DFT results

rutile tin dioxide (P42/mnm), substitutional F impurity at the O site, charge +1, atom: O with 3 Sn at 2.04 to 2.11 Å and 1 F at 2.60 Å, 2.6 Å from the defect by PBEsol ΔSCF on r2SCAN geometries (remark: such values missed their lab check) -> O 1s core-level shift relative to the perfect crystal 0.68 eV
low-density amorphous InGaZnO4 (5.24 g/cm³), O atom (neighbours Zn at 2.08 Å (which has 4 O), In at 2.16 Å (5 O), In at 2.17 Å (3 O), In at 2.28 Å (6 O); 3.81 Å from the defect) at an O vacancy holding one H (charge -1; as H on metal; the missing O was bonded to 2 In, 1 Ga and 1 Zn; nearest metals Zn at 1.8 Å, Ga at 1.9 Å, In at 2.0 Å, In at 2.6 Å and In at 3.8 Å) by r2SCAN ΔSCF (remark: not checked against measurements; a learned potential made the glass; it may ionize in a larger cell; metals trap two of the electrons, and in HSE06 such forms are almost never as stable as charge +1; without the cell's charged background, about 0.2 eV higher per unit of positive charge) -> core-electron binding energy shift ΔCEBE of O 1s from the O mean in the defect-free film -0.85 eV
α-cristobalite SiO2(101) with 4.9 single silanols per nm², O atom (bonded to O and Si of the surface) of reacted atomic O (turned into HO2 (with OH from the slab, on Si)), coverage 0.61 per nm² by PBEsol ΔSCF on r2SCAN+rVV10 geometries (remark: not checked against measurements; other products may be lower; less sure, as electrons probably drifted into a level that the hole pulls down) -> O 1s binding energy shift relative to O bonded to 2 H in gas-phase H2O -0.63 eV
ZrO2/SiO2 on Si(001), O atom (bonded to 3 Zr at 2.08 to 2.17 Å; 4.4 Å into the amorphous ZrO2 from the SiO2/ZrO2 interface nearest the channel's upper face) in a stack by HSE06 ΔSCF (remark: atoms' shifts narrowly missed their lab check; one small model of the interface; includes this model's interface dipole) -> O 1s binding energy shift with respect to the average peak position within the amorphous SiO2 on the upper surface of the channel -1.80 eV
amorphous InGa3Zn2O8 with an amorphous HfO2 overlayer, O atom (bonded to 2 Ga at 1.84 to 1.91 Å and 1 In at 2.16 Å; 3.1 Å into the amorphous InGa3Zn2O8 from the interface) in a stack by HSE06 ΔSCF (remark: atoms' shifts narrowly missed their lab check; one small model of the interface) -> ΔE_B(O 1s) referenced to the average line position inside the a-InGa3Zn2O8 layer -0.81 eV
hydroxylated wurtzite ZnO(0001), with 5.6 bridging OH per nm², O atom (in C2F3O2; bonded to C, and to Zn of the surface; one of 2 alike) of the adsorbed product of the step OH* + CF3COOH → O2CCF3* + H2O, coverage 0.92 per nm² by HSE06 ΔSCF on r2SCAN+rVV10 geometries (remark: not checked against measurements; the slab has an unscreened polarization field; the product may have lower forms) -> O 1s binding energy shift relative to O bonded to C in gas-phase CF3COOH -3.79 eV
a-HfO2/a-SiO2 between TiN(001) electrodes with 1.7 extra O atoms per nm², O atom (bonded to 3 Hf at 2.05 to 2.25 Å; 2.8 Å from the defect's centre; 4.3 Å into the amorphous HfO2 from the electrode's outer plane) at N on O's site (2.0 Å into the amorphous HfO2 from the electrode's outer plane) in a stack by PBEsol ΔSCF on r2SCAN geometries (remark: atoms' shifts narrowly missed their lab check; one small model of the interface; the shift's zero is unsure by a few tenths of an eV) -> O 1s XPS chemical shift from the mean binding energy 3–5.5 Å from the metal electrode in defect-free amorphous HfO2 -0.09 eV, initial-state component of the O 1s CLS vs. the mean line in defect-free a-HfO2 at 3–5.5 Å from the metal -0.06 eV, final-state component of the O 1s CLS vs. the mean line in defect-free a-HfO2 at 3–5.5 Å from the metal -0.03 eV
HfO2/SiO2/Si(001) structure with nitridation of the SiO2 layer, O atom (bonded to 2 Si at 1.62 to 1.72 Å with an angle of 151°; 1.7 Å from the defect's centre; 0.2 Å into the amorphous SiO2 from the Si/SiO2 interface at the channel's upper face) at a Si dangling bond (backed by two Si and one O) (charge -1; at the Si/SiO2 interface at the channel's upper face) in a stack by r2SCAN ΔSCF on HSE06 geometries (remark: atoms' shifts narrowly missed their lab check; one small model of the interface) -> ΔBE of O 1s (reference: mean line inside the a-SiO2 on top of the channel, defect absent) -1.86 eV
In-Zn-O in the amorphous phase (In:Zn at. ratio 1:3), O atom (of a hydroxyl; neighbours Zn at 1.98 Å (which has 4 O), In at 2.28 Å (5 O); H at 0.987 Å; 0.99 Å from the defect) at interstitial H (charge +1; as a hydroxyl; nearest metals Zn at 2.3 Å, In at 2.7 Å, Zn at 2.7 Å, Zn at 2.8 Å and In at 2.8 Å) by LAK ΔSCF on r2SCAN geometries (remark: a learned potential made the glass; without the cell's charged background, about 0.2 eV higher per unit of positive charge) -> core-electron binding energy shift ΔCEBE of O 1s from the O mean in the defect-free film 1.29 eV
amorphous 4:2:3 indium-gallium-zinc oxide, O atom (of a hydroxyl; neighbours Ga at 1.84 Å (which has 4 O), Zn at 1.93 Å (4 O); H at 1.039 Å; 1.04 Å from the defect) at interstitial H (charge -1; as a hydroxyl; nearest metals Ga at 2.2 Å, Zn at 2.2 Å, Ga at 2.5 Å, Zn at 2.6 Å and In at 3.1 Å) by HSE06 ΔSCF on r2SCAN geometries (remark: a learned potential made the glass; metals trap two of the electrons, and in HSE06 such forms are almost never as stable as charge +1; includes a lasting rearrangement of the glass; without the cell's charged background, about 0.2 eV higher per unit of positive charge) -> core-electron binding energy shift ΔCEBE of O 1s from the O mean in the defect-free film 0.51 eV
pristine Rh(111), O atom (bonded to C) of intact adsorbed COS, 1.01 nm⁻² coverage by RPBE ΔSCF on r2SCAN+rVV10 geometries (remark: not checked against measurements; at best metastable, as a reacted form is lower) -> O 1s binding energy shift relative to O bonded to C in gas-phase COS (work function of the adsorbate-free surface added) -2.80 eV
amorphous In-Ga-Zn oxide (In:Ga:Zn = 2:1:1), O atom (of a hydroxyl; neighbours Ga at 1.87 Å (which has 4 O), Ga at 1.94 Å (6 O); H at 1.007 Å; 1.01 Å from the defect) at interstitial H (charge +1; as a hydroxyl; nearest metals Ga at 2.3 Å, In at 2.4 Å, Ga at 2.5 Å, Ga at 2.8 Å and In at 3.0 Å) by HSE06 ΔSCF on r2SCAN geometries (remark: a learned potential made the glass; without the cell's charged background, about 0.2 eV higher per unit of positive charge) -> core-electron binding energy shift ΔCEBE of O 1s from the O mean in the defect-free film 1.61 eV
bixbyite indium oxide, substitutional S impurity at the O site, charge 0, atom: O with 4 In at 2.15 to 2.23 Å, 2.9 Å from the defect by HSE06 ΔSCF on r2SCAN geometries (remark: such values missed their lab check) -> O 1s core-level shift relative to the perfect crystal -0.22 eV
pristine Mo(110), O atom (bonded to C, and to 2 Mo of the surface; one of 2 alike) of intact adsorbed tricarbonyl(2,3-dimethylbutadiene)ruthenium, 0.89 nm⁻² coverage by PBEsol ΔSCF on r2SCAN+rVV10 geometries (remark: not checked against measurements; at best metastable, as a reacted form is lower) -> O 1s core-level shift relative to O bonded to C in gas-phase Ru(dmbd)(CO)3, with the work function of the adsorbate-free surface added -2.88 eV
β-Ga2O3 (C2/m), C on O's site, charge +4, on the O site with 3 Ga at 1.84 to 1.94 Å, atom: O with 1 C at 1.28 Å and 1 Ga at 2.17 Å, 1.3 Å from the defect by HSE06 ΔSCF on r2SCAN geometries (remark: such values missed their lab check) -> O 1s core-level shift relative to the same site in the perfect crystal 3.16 eV, O 1s core-level shift with respect to the site-averaged pristine bulk value 3.26 eV
amorphous Al2O3 on amorphous InGa3Zn2O8, O atom (bonded to 2 Ga at 1.88 to 2.13 Å, 1 Al at 1.94 Å and 1 In at 2.42 Å; 2.8 Å from the defect's centre; 0.2 Å into the amorphous InGa3Zn2O8 from the interface) at an O vacancy with added Cl (charge +1; 0.8 Å into the amorphous InGa3Zn2O8 from the interface) in a stack by PBEsol ΔSCF on HSE06 geometries (remark: atoms' shifts narrowly missed their lab check; one small model of the interface) -> O 1s BE shift vs. the same atom without the defect 0.48 eV, O 1s ΔBE, initial-state part (with defect minus without, same atom) 0.57 eV, final-state contribution to the O 1s core-level shift relative to the same atom without the defect -0.09 eV
O-enriched TiN(001)/monoclinic HfO2(010)/TiN(001) heterostructure (O excess of 7.5 nm⁻²), O atom (bonded to 1 Ti at 1.93 Å and 2 Hf at 2.04 to 2.08 Å; 2.1 Å into the monoclinic HfO2(010) from the electrode's outer plane) in a stack by r2SCAN ΔSCF (remark: atoms' shifts narrowly missed their lab check; one small model of the interface; the shift's zero is unsure by a few tenths of an eV) -> E_B − ⟨E_B⟩ for O 1s (average taken in monoclinic HfO2(010), 3–5.5 Å from the metal) -0.69 eV
α-alumina, substitutional Pd impurity at the Al site, charge +1, atom: O with 3 Al at 1.89 to 2.04 Å and 1 Pd at 1.99 Å, 2.0 Å from the defect by PBEsol ΔSCF on r2SCAN geometries (remark: such values missed their lab check) -> O 1s core-level shift relative to the perfect crystal 0.72 eV
amorphous 5:1:6 indium-gallium-zinc oxide, O atom (of a hydroxyl; neighbours In at 2.14 Å (which has 5 O), In at 2.20 Å (6 O), Zn at 2.47 Å (5 O); H at 0.994 Å; 0.99 Å from the defect) at interstitial H (charge +1; as a hydroxyl; nearest metals In at 2.5 Å, In at 2.7 Å, In at 2.7 Å, Zn at 2.8 Å and Zn at 3.0 Å) by LAK ΔSCF on r2SCAN geometries (remark: a learned potential made the glass; without the cell's charged background, about 0.2 eV higher per unit of positive charge) -> core-electron binding energy shift ΔCEBE of O 1s from the O mean in the defect-free film 1.31 eV
amorphous InGaZnO4 with an amorphous SiO2 overlayer, O atom (bonded to 2 Si at 1.64 to 1.66 Å and 1 In at 2.43 Å; 5.4 Å from the defect's centre; 3.0 Å into the amorphous SiO2 from the interface) at an O vacancy (charge 0; 1.3 Å into the amorphous InGaZnO4 from the interface) in a stack by r2SCAN ΔSCF on HSE06 geometries (remark: atoms' shifts narrowly missed their lab check; one small model of the interface; includes a wider rearrangement of the stack) -> O 1s BE shift vs. the same atom without the defect 0.90 eV
amorphous 1:3:2 indium-gallium-zinc oxide, O atom (neighbours Ga at 1.91 Å (which has 5 O), Zn at 1.94 Å (4 O), Zn at 2.07 Å (4 O), Zn at 2.22 Å (4 O); 3.93 Å from the defect) at an O vacancy (charge 0; the missing O was bonded to 3 In and 1 Ga; nearest metals Ga at 1.7 Å, In at 2.2 Å, In at 2.5 Å, In at 2.6 Å and Zn at 3.1 Å) by LAK ΔSCF on r2SCAN geometries (remark: not checked against measurements; a learned potential made the glass) -> core-electron binding energy shift ΔCEBE of O 1s from the O mean in the defect-free film 0.21 eV
In-Zn-O in the amorphous phase (In:Zn at. ratio 5:1), O atom (neighbours In at 2.05 Å (which has 4 O), In at 2.07 Å (5 O), In at 2.11 Å (5 O); 2.75 Å from the defect) at an O vacancy (charge 0; the missing O was bonded to 3 In; nearest metals In at 1.9 Å, In at 2.5 Å, In at 2.5 Å, In at 3.1 Å and In at 3.3 Å) by r2SCAN ΔSCF (remark: not checked against measurements; a learned potential made the glass; it may ionize in a larger cell) -> core-electron binding energy shift ΔCEBE of O 1s from the O mean in the defect-free film -0.35 eV
amorphous 3:1:1 indium-gallium-zinc oxide, O atom (neighbours Ga at 1.98 Å (which has 5 O), Zn at 1.99 Å (4 O), In at 2.08 Å (5 O), In at 2.20 Å (6 O)), defect-free, melt-quenched sample 1 by HSE06 ΔSCF on r2SCAN geometries (remark: not checked against measurements; a learned potential made the glass) -> core-electron binding energy shift ΔCEBE of O 1s from the O mean in the defect-free film -0.14 eV
amorphous 1:2:1 indium-gallium-zinc oxide, O atom (neighbours Ga at 1.83 Å (which has 4 O), Ga at 1.90 Å (4 O), Zn at 2.08 Å (4 O); 2.48 Å from the defect) at an O vacancy (charge +2; the missing O was bonded to 1 In, 2 Ga and 1 Zn; nearest metals Ga at 2.4 Å, Zn at 2.5 Å, In at 2.5 Å, Ga at 2.8 Å and Ga at 3.6 Å) by HSE06 ΔSCF on r2SCAN geometries (remark: not checked against measurements; a learned potential made the glass; without the cell's charged background, about 0.2 eV higher per unit of positive charge) -> core-electron binding energy shift ΔCEBE of O 1s from the O mean in the defect-free film 0.46 eV
pristine Ru(0001), O atom (bonded to C, and to 2 Ru of the surface) of intact adsorbed HCHO, 0.99 nm⁻² coverage by PBEsol ΔSCF on r2SCAN+rVV10 geometries (remark: not checked against measurements) -> O 1s binding energy shift relative to O bonded to C in gas-phase HCHO (work function of the adsorbate-free surface added) -3.59 eV
bare NiAl(110), O atom (in CO; bonded to C) of reacted Mo(CO)6 (split into C5MoO5 (on Al and Ni) and CO (on Ni)), coverage 1.08 per nm² by RPBE ΔSCF on r2SCAN+rVV10 geometries (remark: not checked against measurements; other products may be lower) -> O 1s binding energy plus the adsorbate-free surface's work function, minus the 1s binding energy of O bonded to C in gaseous hexacarbonylmolybdenum -2.66 eV
clean GaN(10-10), O atom (in Cl2MoO2; bonded to Mo, and to Ga of the surface) of reacted MoO2Cl2 (split into ClMoO2 (on Ga and N) and Cl (on Ga)), 1.01 nm⁻² coverage by PBEsol ΔSCF on r2SCAN+rVV10 geometries (remark: not checked against measurements; other products may be lower; less sure, as electrons probably drifted into a level that the hole pulls down) -> O 1s binding energy shift relative to O bonded to Mo in gas-phase MoO2Cl2 -2.20 eV
bare anatase TiO2(101), O atom (in ClMoO2; bonded to Mo) of the adsorbed product of the step MoO2Cl2 → MoO2Cl* + Cl*, coverage 0.86 per nm² by HSE06 ΔSCF on r2SCAN+rVV10 geometries (remark: not checked against measurements; the product may have lower forms) -> O 1s binding energy shift relative to O bonded to Mo in gas-phase MoO2Cl2 -1.47 eV
nitrided SiO2 on Si(001), O atom (bonded to 2 Si at 1.60 to 1.68 Å with an angle of 153°; 2.5 Å from the defect's centre; 0.3 Å into the amorphous SiO2 from the interface) at a regular Si-Si bond with added H (charge -1; 1.2 Å into the Si from the interface) in a stack by r2SCAN ΔSCF on HSE06 geometries (remark: atoms' shifts narrowly missed their lab check; one small model of the interface; atoms move off their sites) -> O 1s core-electron binding energy shift (ΔCEBE), zeroed at the interior average of the amorphous SiO2 film without the defect -1.51 eV
bare hexagonal La2O3(0001), surface O atom (bonded to 2 La, and to Hf of the adsorbate; 1.1 Å above the adsorbate-free surface's top heavy atom) beside the adsorbed product of the step Hf(NMe2)4 → Hf(NMe2)3* + NMe2*, coverage 0.83 per nm² by PBEsol ΔSCF on r2SCAN+rVV10 geometries (remark: its lab check passed, but had no case like this; the substrate's O line converged slowly; the product may have lower forms; a little less sure, as it converged slowly) -> O 1s core-level shift with respect to the substrate line 0.11 eV
a-Si3N4 with 4.3 NH2 sites and 4.3 NH sites per nm² of surface, O atom (in C7H6O; bonded to C, and to Si of the surface) of reacted benzaldehyde (inserted into a surface Si-N bond), 0.86 nm⁻² coverage by r2SCAN ΔSCF on r2SCAN+rVV10 geometries (remark: not checked against measurements; one small patch, and a learned potential made the glass; the surface is metastable, as it has a lower form; other products may be lower) -> core-level O 1s binding-energy shift (relative to O bonded to C in gaseous benzaldehyde) -0.88 eV, initial-state part of the O 1s shift (relative to O bonded to C in gaseous benzaldehyde) 0.08 eV, final-state (screening) part of the O 1s shift (relative to O bonded to C in gaseous benzaldehyde) -0.96 eV
baddeleyite-type hafnium oxide, O vacancy defect, charge 0, on the O site with 4 Hf at 2.14 to 2.25 Å, atom: O with 4 Hf at 2.11 to 2.29 Å, 2.5 Å from the defect by PBEsol ΔSCF on r2SCAN geometries (remark: such values missed their lab check) -> O 1s core-level shift relative to the same site in the perfect crystal 0.08 eV, O 1s core-level shift with respect to the site-averaged pristine bulk value 0.32 eV